First-principles data

[HSE06 on r²SCAN geometries] amorphous In-Zn-O with In:Zn = 1:1, O atom (bonded to 4 Zn; 3.46 Å from the defect) at interstitial H (charge -1; as a hydroxyl; nearest metals Zn at 2.7 Å, In at 2.7 Å, In at 2.8 Å, Zn at 2.8 Å and In at 3.0 Å) (remark: such values missed their lab check; a learned potential made the glass; it may ionize in a larger cell; metals trap two of the electrons, and in HSE06 such forms are almost never as stable as charge +1; includes a lasting rearrangement of the glass): ¹⁷O quadrupole coupling constant (C_Q) = -2.13 MHz